formula  symmetry  functional  result
KInSiS₄  No. 63  r2SCAN+rVV10  mean Bader basin volume V_Bader of K 20.9 Å3; mean Bader basin volume V_Bader of In 19.8 Å3; mean Bader basin volume V_Bader of Si 5.8 Å3; mean Bader basin volume V_Bader of S 35.1 Å3
Ca₂Sb₂O₅  No. 62  r2SCAN meta-GGA  mean atoms-in-molecules (AIM) charge on Ca 1.63 e; mean atoms-in-molecules (AIM) charge on Sb 1.79 e; mean atoms-in-molecules (AIM) charge on O -1.37 e
CsPaBr₄  No. 12  r2SCAN+rVV10  calculated band-gap energy 0.11 eV
La₅Pt₂As  No. 140  r2SCAN meta-GGA  electronic density of states at the Fermi level N(E_F) 0.70 per eV per atom